Q: What does PBEsol give for tetragonal NaCa2PO in #123?
A: The heat of formation is -1.7 eV per atom.

Task: estimate the HSE06 result for tetragonal Ti-Hf compound TiHf3 in #123 (remark: doubtful: it includes the strain energy of another functional's geometry).
Answer: heat of formation 0.3 eV per atom

Task: estimate the r2SCAN+D4 result for monoclinic Cs6Au2IBr3 in #5 (remark: doubtful: it includes the strain energy of another functional's geometry).
Answer: heat of formation -1.5 eV per atom

Q: What does r²SCAN give for monoclinic AgRbBi2S4 (silver rubidium bismuth sulfide) in #5?
A: The heat of formation is -0.5 eV per atom.

Task: estimate the MACE-MPA-0 (machine-learned potential) result for orthorhombic Mg-Cd-Ir compound Mg2CdIr9 in #44.
Answer: heat of formation -0.1 eV per atom

Task: estimate the PBEsol+D3(BJ) result for tetragonal MgAl2S4 (magnesium thioaluminate) in #111.
Answer: heat of formation -1.4 eV per atom

Q: What does r²SCAN give for hexagonal Ti-Bi compound Ti3Bi in #194?
A: The heat of formation is -0.1 eV per atom.

Q: What does r2SCAN+rVV10 give for Ru3Ni in P-6m2?
A: The heat of formation is 0.1 eV per atom.